Relaxed structures from a DFT study of the etch step (*N)2(*NH)SiF + CHF3(g) → (*N)2SiF2 + *NH(CHF2) (CHF3 breaking the Si-N back bond (to *NH)) on amorphous Si3N4 with 4.3 F and 4.3 NH per nm²

They can include metastable forms, forms that only their symmetry keeps from distorting, and reference structures, such as a clean host or a free molecule. Many lattices were held, and may come from another functional. Learned potentials proposed many of the starting structures, and made any amorphous part.

A slab (1 C, 8 F, 19 H, 41 N and 31 Si atoms), relaxed in r2SCAN+rVV10 with the first 39 atoms held:
100
Lattice="10.7284 0 0 0.5929 10.8538 0 0 0 25" pbc="T T F"
H 2.188 4.547 6
H 5.754 2.33 6.18
H 10.494 4.261 6.169
H 3.997 7.335 6.398
H 6.981 8.052 6.418
H 3.483 2.948 6.589
H 6.258 10.457 6.727
H 5.228 4.859 6.786
Si 1.007 4.577 6.898
H 1.956 8.568 7.009
H 10.335 1.802 7.179
N 3.734 6.919 7.282
Si 5.192 1.868 7.478
N 3.711 2.662 7.536
N 8.811 6.255 7.483
H 2.967 10.382 7.474
N 5.474 0.144 7.553
H 8.732 0.884 7.606
H 11.187 8.916 7.608
N 0.959 6.191 7.706
Si 7.428 7.49 7.714
N 8.138 0.096 7.828
Si 4.791 5.75 7.882
Si 2.231 7.385 7.867
N 10.335 8.554 8.019
N 1.193 3.546 8.275
Si 10.277 6.88 8.401
N 3.258 10.443 8.433
Si 10.619 2.415 8.501
N 6.178 6.616 8.522
Si 6.697 0.455 8.707
N 6.376 2.136 8.839
Si 2.889 3.427 8.774
Si 9.291 9.658 8.783
Si 8.696 4.95 8.914
N 7.897 8.588 8.904
N 9.094 3.269 8.985
N 3.942 4.813 9.137
N 2.371 7.853 9.543
Si 2.268 0.799 9.618
N 0.545 1.14 9.561
Si 3.482 9.263 9.637
Si 7.494 3.033 9.815
N 9.794 5.96 9.792
N 7.269 4.739 9.883
N 3.085 2.27 10.002
N 4.98 8.641 10.029
Si 6.639 8.916 10.036
Si 6.418 6.199 10.212
N 7.105 10.531 10.343
N 9.646 10.516 10.31
Si 3.922 5.098 10.827
N 3.426 10.566 10.809
Si 10.527 0.256 10.892
Si 1.954 7.074 11.112
N 7.057 7.578 11.068
N 5.007 6.294 11.241
N 2.295 5.341 11.283
N 7.783 2.449 11.42
Si 10.016 5.753 11.461
Si 8.429 10.328 11.511
Si 3.657 2.459 11.631
N 4.645 3.806 11.642
Si 4.686 7.947 11.638
N 0.96 9.678 11.615
N 11.095 7.056 11.745
N 10.492 4.11 11.833
N 3.025 7.999 12.148
N 4.748 1.269 12.21
Si 9.421 2.742 12.236
N 10.48 1.359 12.254
Si 1.428 4.244 12.345
Si 4.373 10.709 12.268
Si 10.634 8.57 12.44
N 8.952 8.859 12.37
Si 6.462 1.738 12.479
N 8.704 6.023 12.535
Si 7.919 7.512 12.505
N 2.208 2.71 12.567
H 4.984 4.096 12.554
N 5.272 9.275 12.618
N 7.386 0.383 12.886
Si 2.125 9.366 12.861
Si 1.271 1.4 13.211
H 8.645 5.415 13.343
N 2.926 10.845 13.312
H 5.528 9.137 13.589
F 6.31 2.766 13.696
F 8.97 3.039 13.738
F 1.401 4.936 13.785
F 7.031 7.566 13.835
H 7.961 10.723 13.755
N 0.853 8.795 13.878
H 0.949 8.122 14.626
F 0.795 1.786 14.669
F 5.197 0.482 15.324
H 6.687 1.689 15.926
F 7.731 10.582 15.938
C 6.243 0.715 16.143
F 5.816 0.637 17.401

A slab (1 C, 8 F, 19 H, 41 N and 31 Si atoms), relaxed in r2SCAN+rVV10 with the first 39 atoms held:
100
Lattice="10.7284 0 0 0.5929 10.8538 0 0 0 25" pbc="T T F"
H 2.188 4.547 6
H 5.754 2.33 6.18
H 10.494 4.261 6.169
H 3.997 7.335 6.398
H 6.981 8.052 6.418
H 3.483 2.948 6.589
H 6.258 10.457 6.727
H 5.228 4.859 6.786
Si 1.007 4.577 6.898
H 1.956 8.568 7.009
H 10.335 1.802 7.179
N 3.734 6.919 7.282
Si 5.192 1.868 7.478
N 3.711 2.662 7.536
N 8.811 6.255 7.483
H 2.967 10.382 7.474
N 5.474 0.144 7.553
H 8.732 0.884 7.606
H 11.187 8.916 7.608
N 0.959 6.191 7.706
Si 7.428 7.49 7.714
N 8.138 0.096 7.828
Si 4.791 5.75 7.882
Si 2.231 7.385 7.867
N 10.335 8.554 8.019
N 1.193 3.546 8.275
Si 10.277 6.88 8.401
N 3.258 10.443 8.433
Si 10.619 2.415 8.501
N 6.178 6.616 8.522
Si 6.697 0.455 8.707
N 6.376 2.136 8.839
Si 2.889 3.427 8.774
Si 9.291 9.658 8.783
Si 8.696 4.95 8.914
N 7.897 8.588 8.904
N 9.094 3.269 8.985
N 3.942 4.813 9.137
N 2.371 7.853 9.543
Si 2.229 0.782 9.615
N 0.51 1.105 9.581
Si 3.503 9.248 9.638
Si 7.531 2.997 9.785
N 9.799 5.953 9.779
N 7.28 4.701 9.922
N 3.068 2.241 10.003
N 5.033 8.699 10.093
Si 6.727 8.949 10.132
Si 6.452 6.202 10.222
N 7.048 10.66 10.332
N 9.618 10.479 10.363
Si 3.959 5.055 10.837
N 3.323 10.53 10.822
Si 10.551 0.136 10.934
Si 1.955 7.036 11.124
N 7.095 7.576 11.106
Si 7.78 0.401 11.239
N 8.088 2.129 11.211
N 5.035 6.262 11.235
N 2.338 5.303 11.297
Si 10.019 5.692 11.442
Si 3.622 2.412 11.636
N 4.649 3.721 11.613
N 10.568 4.044 11.725
Si 4.718 7.908 11.656
N 0.887 9.556 11.706
N 0.38 6.963 11.78
Si 9.543 2.691 12.12
N 3.041 7.958 12.156
N 10.504 1.264 12.298
Si 1.453 4.209 12.337
Si 4.185 10.581 12.309
N 4.528 1.147 12.358
H 5.172 3.965 12.444
N 8.644 5.829 12.443
N 2.191 2.652 12.591
Si 7.94 7.378 12.586
Si 10.556 8.425 12.571
N 5.239 9.242 12.697
N 8.952 8.656 12.751
Si 2.057 9.236 12.934
N 7.175 0.2 13.05
H 7.398 10.085 12.972
H 8.592 5.186 13.224
Si 1.265 1.337 13.262
N 2.827 10.731 13.384
Si 5.747 1.249 13.493
F 8.941 3.095 13.54
F 6.224 2.721 13.74
H 5.266 9.027 13.694
F 1.37 4.874 13.785
F 6.862 7.24 13.777
N 0.869 8.634 13.973
H 9.704 10.65 13.973
C 8.093 0.045 14.259
F 0.782 1.748 14.711
H 0.972 7.951 14.71
F 5.285 0.63 14.863
F 8.055 1.197 14.953
F 8.15 9.957 15.044

A slab (1 C, 8 F, 19 H, 41 N and 31 Si atoms), relaxed in r2SCAN+rVV10 with the first 39 atoms held:
100
Lattice="10.7284 0 0 0.5929 10.8538 0 0 0 25" pbc="T T F"
H 2.188 4.547 6
H 5.754 2.33 6.18
H 10.494 4.261 6.169
H 3.997 7.335 6.398
H 6.981 8.052 6.418
H 3.483 2.948 6.589
H 6.258 10.457 6.727
H 5.228 4.859 6.786
Si 1.007 4.577 6.898
H 1.956 8.568 7.009
H 10.335 1.802 7.179
N 3.734 6.919 7.282
Si 5.192 1.868 7.478
N 3.711 2.662 7.536
N 8.811 6.255 7.483
H 2.967 10.382 7.474
N 5.474 0.144 7.553
H 8.732 0.884 7.606
H 11.187 8.916 7.608
N 0.959 6.191 7.706
Si 7.428 7.49 7.714
N 8.138 0.096 7.828
Si 4.791 5.75 7.882
Si 2.231 7.385 7.867
N 10.335 8.554 8.019
N 1.193 3.546 8.275
Si 10.277 6.88 8.401
N 3.258 10.443 8.433
Si 10.619 2.415 8.501
N 6.178 6.616 8.522
Si 6.697 0.455 8.707
N 6.376 2.136 8.839
Si 2.889 3.427 8.774
Si 9.291 9.658 8.783
Si 8.696 4.95 8.914
N 7.897 8.588 8.904
N 9.094 3.269 8.985
N 3.942 4.813 9.137
N 2.371 7.853 9.543
Si 2.211 0.771 9.625
N 0.486 1.076 9.584
Si 3.521 9.246 9.632
Si 7.536 2.992 9.774
N 9.811 5.941 9.774
N 7.278 4.7 9.907
N 3.053 2.234 10.002
N 5.043 8.675 10.101
Si 6.739 8.961 10.15
Si 6.474 6.205 10.209
N 7.039 10.667 10.323
N 9.584 10.41 10.428
Si 3.983 5.056 10.84
N 3.313 10.508 10.827
Si 10.521 0.106 10.958
Si 1.95 7.021 11.108
N 7.204 7.566 11.092
N 8.123 2.125 11.157
N 5.068 6.271 11.242
Si 7.737 0.402 11.305
N 2.353 5.303 11.295
Si 10.019 5.635 11.422
Si 3.648 2.397 11.629
N 4.662 3.719 11.603
N 10.594 4.014 11.71
Si 4.677 7.902 11.664
N 11.085 6.934 11.772
N 0.862 9.536 11.781
Si 9.548 2.662 12.095
N 3.017 7.936 12.155
N 4.562 1.134 12.323
N 10.527 1.252 12.297
Si 1.474 4.191 12.331
Si 4.219 10.582 12.301
H 5.195 3.926 12.439
N 8.615 5.713 12.404
N 2.217 2.646 12.593
Si 7.883 7.225 12.597
Si 10.651 8.342 12.649
N 5.227 9.212 12.673
N 7.259 0.349 13.022
N 9.019 8.397 13.045
Si 2.096 9.24 12.957
H 8.609 5.069 13.188
Si 1.286 1.336 13.259
N 2.854 10.732 13.384
Si 5.812 1.215 13.461
F 8.947 3.079 13.513
H 5.41 9.068 13.663
F 6.108 2.737 13.783
F 1.368 4.876 13.77
F 6.818 7.135 13.786
H 9.708 10.769 13.947
N 0.95 8.574 14.027
H 8.844 8.763 13.976
C 8.075 0.153 14.167
F 0.799 1.745 14.707
H 1.116 7.877 14.739
F 5.283 0.57 14.804
F 8.036 1.229 14.999
F 8.159 9.988 14.982

A slab (1 C, 8 F, 19 H, 41 N and 31 Si atoms), relaxed in r2SCAN+rVV10 with the first 39 atoms held:
100
Lattice="10.7284 0 0 0.5929 10.8538 0 0 0 25" pbc="T T F"
H 2.188 4.547 6
H 5.754 2.33 6.18
H 10.494 4.261 6.169
H 3.997 7.335 6.398
H 6.981 8.052 6.418
H 3.483 2.948 6.589
H 6.258 10.457 6.727
H 5.228 4.859 6.786
Si 1.007 4.577 6.898
H 1.956 8.568 7.009
H 10.335 1.802 7.179
N 3.734 6.919 7.282
Si 5.192 1.868 7.478
N 3.711 2.662 7.536
N 8.811 6.255 7.483
H 2.967 10.382 7.474
N 5.474 0.144 7.553
H 8.732 0.884 7.606
H 11.187 8.916 7.608
N 0.959 6.191 7.706
Si 7.428 7.49 7.714
N 8.138 0.096 7.828
Si 4.791 5.75 7.882
Si 2.231 7.385 7.867
N 10.335 8.554 8.019
N 1.193 3.546 8.275
Si 10.277 6.88 8.401
N 3.258 10.443 8.433
Si 10.619 2.415 8.501
N 6.178 6.616 8.522
Si 6.697 0.455 8.707
N 6.376 2.136 8.839
Si 2.889 3.427 8.774
Si 9.291 9.658 8.783
Si 8.696 4.95 8.914
N 7.897 8.588 8.904
N 9.094 3.269 8.985
N 3.942 4.813 9.137
N 2.371 7.853 9.543
Si 2.217 0.773 9.624
N 0.497 1.077 9.584
Si 3.531 9.248 9.633
Si 7.53 2.994 9.776
N 9.806 5.947 9.775
N 7.276 4.704 9.907
N 3.066 2.233 10.002
N 5.049 8.665 10.089
Si 6.479 6.215 10.214
Si 6.743 8.967 10.157
N 7.043 10.674 10.323
N 9.607 10.398 10.384
Si 3.976 5.07 10.842
N 3.344 10.523 10.832
Si 10.525 0.092 10.956
Si 1.935 7.035 11.11
N 7.213 7.58 11.116
N 8.104 2.126 11.169
N 5.071 6.276 11.247
Si 7.773 0.395 11.264
N 2.341 5.315 11.291
Si 9.994 5.648 11.424
Si 3.607 2.417 11.639
N 4.64 3.725 11.617
N 10.563 4.03 11.716
Si 4.678 7.911 11.664
N 11.069 6.937 11.79
N 0.839 9.533 11.823
Si 9.538 2.662 12.088
N 3.014 7.948 12.149
N 10.525 1.259 12.271
Si 1.443 4.217 12.327
Si 4.219 10.603 12.326
H 5.277 3.92 12.378
N 8.579 5.692 12.398
N 4.476 1.208 12.497
N 2.164 2.672 12.566
Si 7.866 7.208 12.634
Si 10.651 8.324 12.716
N 5.221 9.233 12.653
N 7.583 0.021 12.919
Si 2.095 9.24 12.975
Si 1.262 1.348 13.242
H 8.642 5.085 13.21
N 9.039 8.285 13.198
N 2.832 10.743 13.391
F 8.954 3.032 13.537
H 5.577 9.149 13.597
F 1.344 4.901 13.768
F 6.761 7.117 13.787
C 8.162 0.266 13.981
H 8.809 8.809 14.03
Si 4.978 1.606 14.068
F 6.281 2.487 14.056
N 0.985 8.55 14.063
H 9.02 0.888 14.225
F 0.762 1.758 14.689
H 1.172 7.84 14.757
F 5.209 0.289 14.893
F 3.936 2.458 14.881
F 8.344 10.504 15.125

A slab (1 C, 8 F, 19 H, 41 N and 31 Si atoms), relaxed in r2SCAN+rVV10 with the first 39 atoms held:
100
Lattice="10.7284 0 0 0.5929 10.8538 0 0 0 25" pbc="T T F"
H 2.188 4.547 6
H 5.754 2.33 6.18
H 10.494 4.261 6.169
H 3.997 7.335 6.398
H 6.981 8.052 6.418
H 3.483 2.948 6.589
H 6.258 10.457 6.727
H 5.228 4.859 6.786
Si 1.007 4.577 6.898
H 1.956 8.568 7.009
H 10.335 1.802 7.179
N 3.734 6.919 7.282
Si 5.192 1.868 7.478
N 3.711 2.662 7.536
N 8.811 6.255 7.483
H 2.967 10.382 7.474
N 5.474 0.144 7.553
H 8.732 0.884 7.606
H 11.187 8.916 7.608
N 0.959 6.191 7.706
Si 7.428 7.49 7.714
N 8.138 0.096 7.828
Si 4.791 5.75 7.882
Si 2.231 7.385 7.867
N 10.335 8.554 8.019
N 1.193 3.546 8.275
Si 10.277 6.88 8.401
N 3.258 10.443 8.433
Si 10.619 2.415 8.501
N 6.178 6.616 8.522
Si 6.697 0.455 8.707
N 6.376 2.136 8.839
Si 2.889 3.427 8.774
Si 9.291 9.658 8.783
Si 8.696 4.95 8.914
N 7.897 8.588 8.904
N 9.094 3.269 8.985
N 3.942 4.813 9.137
N 2.371 7.853 9.543
Si 2.269 0.8 9.617
N 0.545 1.141 9.561
Si 3.482 9.263 9.636
Si 7.495 3.032 9.816
N 9.793 5.961 9.793
N 7.268 4.738 9.884
N 3.087 2.27 10.003
N 4.979 8.641 10.029
Si 6.639 8.914 10.036
Si 6.418 6.198 10.212
N 7.101 10.53 10.341
N 9.642 10.523 10.31
Si 3.922 5.098 10.827
N 3.426 10.566 10.809
Si 10.527 0.256 10.888
Si 1.953 7.074 11.111
N 7.055 7.577 11.068
N 5.004 6.295 11.239
N 2.293 5.342 11.279
N 7.79 2.444 11.42
Si 10.015 5.755 11.462
Si 8.423 10.336 11.511
Si 3.66 2.459 11.632
N 4.645 3.807 11.64
Si 4.685 7.946 11.637
N 0.962 9.676 11.604
N 11.095 7.058 11.747
N 10.494 4.11 11.83
N 3.024 8 12.149
N 4.748 1.27 12.219
Si 9.424 2.743 12.233
N 10.481 1.354 12.257
Si 1.427 4.247 12.344
Si 4.376 10.709 12.264
Si 10.63 8.574 12.431
N 8.95 8.863 12.359
Si 6.466 1.75 12.49
N 8.704 6.025 12.536
Si 7.918 7.514 12.506
N 2.209 2.713 12.566
H 4.988 4.094 12.552
N 5.271 9.274 12.618
N 7.38 0.386 12.893
Si 2.125 9.369 12.855
Si 1.279 1.401 13.203
N 2.929 10.846 13.308
H 8.649 5.425 13.351
H 5.512 9.122 13.592
F 6.308 2.791 13.684
F 8.982 3.028 13.738
H 7.883 10.698 13.743
F 1.398 4.939 13.783
F 7.027 7.571 13.832
N 0.842 8.821 13.874
H 0.924 8.171 14.645
F 0.79 1.77 14.665
H 9.601 0.275 14.805
F 8.761 9.908 15.519
C 9.091 0.03 15.736
F 8.442 1.09 16.226
F 10.537 10.436 16.658

A slab (1 C, 8 F, 19 H, 41 N and 31 Si atoms), relaxed in r2SCAN+rVV10 with the first 39 atoms held:
100
Lattice="10.7284 0 0 0.5929 10.8538 0 0 0 25" pbc="T T F"
H 2.188 4.547 6
H 5.754 2.33 6.18
H 10.494 4.261 6.169
H 3.997 7.335 6.398
H 6.981 8.052 6.418
H 3.483 2.948 6.589
H 6.258 10.457 6.727
H 5.228 4.859 6.786
Si 1.007 4.577 6.898
H 1.956 8.568 7.009
H 10.335 1.802 7.179
N 3.734 6.919 7.282
Si 5.192 1.868 7.478
N 3.711 2.662 7.536
N 8.811 6.255 7.483
H 2.967 10.382 7.474
N 5.474 0.144 7.553
H 8.732 0.884 7.606
H 11.187 8.916 7.608
N 0.959 6.191 7.706
Si 7.428 7.49 7.714
N 8.138 0.096 7.828
Si 4.791 5.75 7.882
Si 2.231 7.385 7.867
N 10.335 8.554 8.019
N 1.193 3.546 8.275
Si 10.277 6.88 8.401
N 3.258 10.443 8.433
Si 10.619 2.415 8.501
N 6.178 6.616 8.522
Si 6.697 0.455 8.707
N 6.376 2.136 8.839
Si 2.889 3.427 8.774
Si 9.291 9.658 8.783
Si 8.696 4.95 8.914
N 7.897 8.588 8.904
N 9.094 3.269 8.985
N 3.942 4.813 9.137
N 2.371 7.853 9.543
Si 2.269 0.8 9.617
N 0.545 1.142 9.562
Si 3.482 9.263 9.636
Si 7.496 3.032 9.816
N 9.794 5.961 9.793
N 7.269 4.738 9.884
N 3.087 2.27 10.003
N 4.979 8.641 10.029
Si 6.639 8.915 10.035
Si 6.418 6.198 10.212
N 7.101 10.53 10.341
N 9.642 10.524 10.31
Si 3.921 5.098 10.827
N 3.427 10.566 10.808
Si 10.527 0.256 10.889
Si 1.954 7.074 11.112
N 7.054 7.578 11.068
N 5.004 6.295 11.238
N 2.294 5.342 11.28
N 7.79 2.444 11.42
Si 10.014 5.755 11.462
Si 8.423 10.336 11.51
Si 3.66 2.459 11.631
N 4.645 3.807 11.64
Si 4.686 7.946 11.636
N 0.962 9.676 11.604
N 11.095 7.058 11.748
N 10.493 4.111 11.831
N 3.024 8 12.15
N 4.748 1.27 12.219
Si 9.424 2.744 12.234
N 10.482 1.354 12.258
Si 1.427 4.247 12.345
Si 4.376 10.709 12.264
Si 10.629 8.574 12.432
N 8.949 8.863 12.358
Si 6.466 1.75 12.49
N 8.703 6.026 12.537
Si 7.917 7.514 12.505
N 2.209 2.714 12.566
H 4.99 4.094 12.551
N 5.272 9.274 12.618
N 7.381 0.387 12.894
Si 2.125 9.369 12.855
Si 1.28 1.401 13.203
H 8.643 5.421 13.347
N 2.929 10.846 13.308
H 5.506 9.122 13.593
F 6.308 2.792 13.683
F 8.982 3.026 13.739
H 7.868 10.69 13.736
F 1.399 4.938 13.784
F 7.027 7.571 13.832
N 0.842 8.822 13.874
H 0.922 8.173 14.645
F 0.792 1.77 14.665
H 9.566 0.337 14.775
F 8.817 9.865 15.478
C 9.086 0.038 15.706
F 8.376 1.044 16.228
F 10.57 10.48 16.608

A slab (1 C, 8 F, 19 H, 41 N and 31 Si atoms), relaxed in r2SCAN+rVV10 with the first 39 atoms held:
100
Lattice="10.7284 0 0 0.5929 10.8538 0 0 0 25" pbc="T T F"
H 2.188 4.547 6
H 5.754 2.33 6.18
H 10.494 4.261 6.169
H 3.997 7.335 6.398
H 6.981 8.052 6.418
H 3.483 2.948 6.589
H 6.258 10.457 6.727
H 5.228 4.859 6.786
Si 1.007 4.577 6.898
H 1.956 8.568 7.009
H 10.335 1.802 7.179
N 3.734 6.919 7.282
Si 5.192 1.868 7.478
N 3.711 2.662 7.536
N 8.811 6.255 7.483
H 2.967 10.382 7.474
N 5.474 0.144 7.553
H 8.732 0.884 7.606
H 11.187 8.916 7.608
N 0.959 6.191 7.706
Si 7.428 7.49 7.714
N 8.138 0.096 7.828
Si 4.791 5.75 7.882
Si 2.231 7.385 7.867
N 10.335 8.554 8.019
N 1.193 3.546 8.275
Si 10.277 6.88 8.401
N 3.258 10.443 8.433
Si 10.619 2.415 8.501
N 6.178 6.616 8.522
Si 6.697 0.455 8.707
N 6.376 2.136 8.839
Si 2.889 3.427 8.774
Si 9.291 9.658 8.783
Si 8.696 4.95 8.914
N 7.897 8.588 8.904
N 9.094 3.269 8.985
N 3.942 4.813 9.137
N 2.371 7.853 9.543
Si 2.267 0.799 9.618
N 0.543 1.14 9.562
Si 3.482 9.263 9.638
Si 7.494 3.033 9.816
N 9.794 5.96 9.792
N 7.268 4.739 9.883
N 3.086 2.269 10.001
N 4.98 8.642 10.03
Si 6.639 8.916 10.037
Si 6.418 6.199 10.212
N 7.105 10.531 10.344
N 9.645 10.516 10.312
Si 3.922 5.098 10.827
N 3.424 10.565 10.81
Si 10.527 0.257 10.894
Si 1.954 7.073 11.111
N 7.057 7.578 11.068
N 5.006 6.294 11.24
N 2.294 5.341 11.279
N 7.782 2.449 11.421
Si 10.016 5.753 11.46
Si 8.429 10.329 11.513
Si 3.656 2.458 11.629
N 4.643 3.806 11.643
Si 4.685 7.947 11.637
N 0.959 9.679 11.616
N 11.094 7.057 11.743
N 10.493 4.11 11.829
N 3.024 7.998 12.148
N 4.748 1.269 12.207
Si 9.422 2.743 12.235
N 10.479 1.359 12.257
Si 1.428 4.243 12.342
Si 4.373 10.709 12.269
Si 10.634 8.57 12.438
N 8.952 8.858 12.371
Si 6.461 1.74 12.481
N 8.704 6.022 12.534
Si 7.918 7.511 12.504
N 2.207 2.709 12.563
H 4.979 4.095 12.556
N 5.271 9.273 12.619
N 7.385 0.385 12.888
Si 2.125 9.365 12.86
Si 1.272 1.4 13.212
H 8.641 5.409 13.337
N 2.925 10.843 13.313
H 5.508 9.131 13.595
F 6.304 2.763 13.702
F 8.972 3.049 13.734
F 1.4 4.936 13.782
F 7.03 7.563 13.835
H 7.93 10.731 13.759
N 0.854 8.792 13.878
H 0.953 8.109 14.617
F 0.797 1.786 14.671
F 5.223 0.331 15.196
F 3.864 2.027 15.334
C 4.839 1.378 15.971
H 5.692 2.033 16.154
F 4.351 0.881 17.11

A slab (1 C, 8 F, 19 H, 41 N and 31 Si atoms), relaxed in r2SCAN+rVV10 with the first 39 atoms held:
100
Lattice="10.7284 0 0 0.5929 10.8538 0 0 0 25" pbc="T T F"
H 2.188 4.547 6
H 5.754 2.33 6.18
H 10.494 4.261 6.169
H 3.997 7.335 6.398
H 6.981 8.052 6.418
H 3.483 2.948 6.589
H 6.258 10.457 6.727
H 5.228 4.859 6.786
Si 1.007 4.577 6.898
H 1.956 8.568 7.009
H 10.335 1.802 7.179
N 3.734 6.919 7.282
Si 5.192 1.868 7.478
N 3.711 2.662 7.536
N 8.811 6.255 7.483
H 2.967 10.382 7.474
N 5.474 0.144 7.553
H 8.732 0.884 7.606
H 11.187 8.916 7.608
N 0.959 6.191 7.706
Si 7.428 7.49 7.714
N 8.138 0.096 7.828
Si 4.791 5.75 7.882
Si 2.231 7.385 7.867
N 10.335 8.554 8.019
N 1.193 3.546 8.275
Si 10.277 6.88 8.401
N 3.258 10.443 8.433
Si 10.619 2.415 8.501
N 6.178 6.616 8.522
Si 6.697 0.455 8.707
N 6.376 2.136 8.839
Si 2.889 3.427 8.774
Si 9.291 9.658 8.783
Si 8.696 4.95 8.914
N 7.897 8.588 8.904
N 9.094 3.269 8.985
N 3.942 4.813 9.137
N 2.371 7.853 9.543
Si 2.268 0.799 9.618
N 0.544 1.141 9.562
Si 3.481 9.263 9.638
Si 7.494 3.033 9.815
N 9.794 5.96 9.792
N 7.268 4.74 9.883
N 3.086 2.27 10.002
N 4.979 8.643 10.03
Si 6.638 8.916 10.036
Si 6.418 6.199 10.212
N 7.105 10.531 10.343
N 9.646 10.517 10.309
Si 3.922 5.097 10.827
N 3.424 10.566 10.81
Si 10.527 0.257 10.893
Si 1.954 7.073 11.111
N 7.054 7.579 11.069
N 5.006 6.294 11.24
N 2.294 5.341 11.279
N 7.783 2.448 11.42
Si 10.016 5.754 11.46
Si 8.43 10.329 11.51
Si 3.656 2.458 11.63
N 4.644 3.805 11.642
Si 4.687 7.947 11.637
N 0.96 9.679 11.616
N 11.094 7.057 11.744
N 10.492 4.11 11.832
N 3.025 7.999 12.148
N 4.747 1.269 12.213
Si 9.421 2.742 12.235
N 10.478 1.359 12.255
Si 1.427 4.244 12.343
Si 4.372 10.708 12.269
Si 10.634 8.57 12.439
N 8.953 8.86 12.368
Si 6.462 1.737 12.479
N 8.704 6.025 12.534
Si 7.918 7.513 12.505
N 2.207 2.71 12.566
H 4.982 4.094 12.555
N 5.271 9.275 12.62
N 7.389 0.384 12.886
Si 2.125 9.365 12.861
Si 1.27 1.4 13.211
H 8.642 5.415 13.34
N 2.926 10.845 13.313
H 5.514 9.133 13.594
F 6.311 2.765 13.696
F 8.97 3.042 13.737
H 7.95 10.711 13.747
F 1.399 4.937 13.783
F 7.031 7.564 13.834
N 0.853 8.796 13.878
H 0.948 8.122 14.625
F 0.792 1.786 14.669
F 5.348 0.442 15.377
H 6.888 1.638 15.863
F 7.888 10.522 15.941
C 6.433 0.685 16.142
F 6.059 0.672 17.419

A slab (1 C, 8 F, 19 H, 41 N and 31 Si atoms), relaxed in r2SCAN+rVV10 with the first 39 atoms held:
100
Lattice="10.7284 0 0 0.5929 10.8538 0 0 0 25" pbc="T T F"
H 2.188 4.547 6
H 5.754 2.33 6.18
H 10.494 4.261 6.169
H 3.997 7.335 6.398
H 6.981 8.052 6.418
H 3.483 2.948 6.589
H 6.258 10.457 6.727
H 5.228 4.859 6.786
Si 1.007 4.577 6.898
H 1.956 8.568 7.009
H 10.335 1.802 7.179
N 3.734 6.919 7.282
Si 5.192 1.868 7.478
N 3.711 2.662 7.536
N 8.811 6.255 7.483
H 2.967 10.382 7.474
N 5.474 0.144 7.553
H 8.732 0.884 7.606
H 11.187 8.916 7.608
N 0.959 6.191 7.706
Si 7.428 7.49 7.714
N 8.138 0.096 7.828
Si 4.791 5.75 7.882
Si 2.231 7.385 7.867
N 10.335 8.554 8.019
N 1.193 3.546 8.275
Si 10.277 6.88 8.401
N 3.258 10.443 8.433
Si 10.619 2.415 8.501
N 6.178 6.616 8.522
Si 6.697 0.455 8.707
N 6.376 2.136 8.839
Si 2.889 3.427 8.774
Si 9.291 9.658 8.783
Si 8.696 4.95 8.914
N 7.897 8.588 8.904
N 9.094 3.269 8.985
N 3.942 4.813 9.137
N 2.371 7.853 9.543
Si 2.261 0.788 9.633
N 0.54 1.161 9.574
Si 3.475 9.262 9.644
Si 7.512 3.043 9.777
N 7.234 4.744 9.84
N 9.783 5.954 9.784
N 3.084 2.28 10.016
N 4.97 8.625 10.03
Si 6.626 8.922 10.043
Si 6.415 6.222 10.2
N 7.077 10.538 10.332
N 9.602 10.618 10.3
Si 3.954 5.072 10.819
N 3.357 10.527 10.821
Si 10.498 0.291 10.905
Si 2.003 7.058 11.093
N 7.038 7.572 11.077
N 4.996 6.28 11.218
N 2.359 5.301 11.321
Si 10.057 5.779 11.447
N 7.778 2.733 11.494
Si 8.379 10.373 11.502
N 0.919 9.696 11.596
Si 3.61 2.332 11.683
N 0.416 7.06 11.654
Si 4.682 7.945 11.659
N 4.697 3.748 11.828
N 10.524 4.145 11.817
N 3.01 7.991 12.148
N 8.959 8.873 12.249
N 4.594 1.199 12.302
N 10.424 1.398 12.274
Si 9.447 2.832 12.27
Si 4.286 10.689 12.318
Si 1.43 4.252 12.371
Si 10.617 8.547 12.359
Si 6.441 3.326 12.454
Si 7.944 7.54 12.494
N 2.171 2.723 12.59
N 8.858 6.138 12.59
N 5.211 9.255 12.643
H 4.437 4.149 12.746
H 6.374 0.767 12.838
N 7.291 0.307 12.922
F 6.7 4.828 12.898
Si 2.062 9.344 12.861
Si 1.228 1.401 13.247
H 8.695 5.485 13.342
N 2.809 10.814 13.342
H 5.681 9.206 13.539
F 8.971 3.203 13.745
F 1.399 4.98 13.791
F 7.073 7.598 13.823
N 0.779 8.724 13.835
F 6.192 2.688 13.858
C 8.192 10.808 14.244
H 8.992 10.073 14.325
H 0.88 8.004 14.537
F 0.737 1.829 14.685
F 7.06 10.294 14.861
F 7.945 1.03 15.006
